DFT results

Al2O3 on (0001) Al0.25Ga0.75N, N atom (bonded to 2 Al at 1.89 to 1.90 Å and 2 Ga at 1.96 to 1.97 Å; 3.2 Å from the defect's centre; 4.1 Å into the Al0.25Ga0.75N from the interface at the Ga face (0001) of Al0.25Ga0.75N) at an N vacancy (charge 0; spin moment 1 μB; 4.0 Å into the Al0.25Ga0.75N from the interface at the Ga face (0001) of Al0.25Ga0.75N) in a stack
functional: PBEsol ΔSCF on HSE06 geometries
remark: atoms' shifts narrowly missed their lab check; one small model of the interface; the glass has partly ordered
nitrogen 1s chemical shift excluding final-state screening, referred to the average photoemission line inside the Al0.25Ga0.75N without the defect: -0.26 eV
core-hole relaxation part of the N 1s chemical shift with respect to the mean line inside the defect-free Al0.25Ga0.75N: -0.04 eV

layer of SiO2 on top of Si3N4, N atom (bonded to 3 Si at 1.70 to 1.76 Å; 2.9 Å from the defect's centre; 6.2 Å into the amorphous Si3N4 from the other interface) at an N vacancy (charge 0; spin moment 1 μB; 6.2 Å into the amorphous Si3N4 from the interface) in a stack
functional: PBEsol ΔSCF on HSE06 geometries
remark: atoms' shifts narrowly missed their lab check; one small model of the interface
initial-state contribution to the N 1s core-level shift relative to the mean line position inside defect-free amorphous Si3N4: -0.13 eV
screening contribution to the N 1s binding-energy shift with respect to the average inside the a-Si3N4 without the defect: 0.03 eV

bare Al(111), N atom (bonded to 2 C and Hf; one of 2 alike) of intact adsorbed Hf(NEtMe)4, coverage 0.69 per nm²
functional: r²SCAN ΔSCF on r²SCAN+rVV10 geometries
remark: not checked against measurements
initial-state part of the N 1s shift (relative to N bonded to 2 C and Hf in gaseous Hf(NEtMe)4, after adding the adsorbate-free surface's work function): 1.54 eV

bare NiAl(110), N atom (bonded to 2 C and Hf, and to Al of the surface) of intact adsorbed HfCp(NMe2)3, coverage 1.08 per nm²
functional: r²SCAN ΔSCF on r²SCAN+rVV10 geometries
remark: not checked against measurements
initial-state part of the N 1s shift (relative to N bonded to 2 C and Hf in gaseous HfCp(NMe2)3, a mean over 3 such atoms, after adding the adsorbate-free surface's work function): 2.48 eV

bare TiN(100), N atom (in C4H10N; bonded to 2 C, and to Ti of the surface) of the adsorbed product of the step SiH2(NEt2)2 → SiH2(NEt2)* + NEt2*, coverage 0.86 per nm²
functional: r²SCAN ΔSCF on r²SCAN+rVV10 geometries
remark: its lab check passed, but had no case like this; the program warned about the relaxation's electronic state; the product may have lower forms
N 1s XPS shift due to initial-state effects, measured from the substrate's own peak: -0.32 eV

Mo(110), with half a layer of O in threefold hollows (2×1), N atom (in C9H17HfN2; bonded to 2 C and Hf) of reacted HfCp(NMe2)3 (split into C9H17HfN2 (on Mo and O) and C2H6N (on Mo)), coverage 0.89 per nm²
functional: r²SCAN ΔSCF on r²SCAN+rVV10 geometries
remark: not checked against measurements; other products may be lower
initial-state part of the N 1s shift (relative to N bonded to 2 C and Hf in gaseous HfCp(NMe2)3, a mean over 3 such atoms, after adding the adsorbate-free surface's work function): 1.73 eV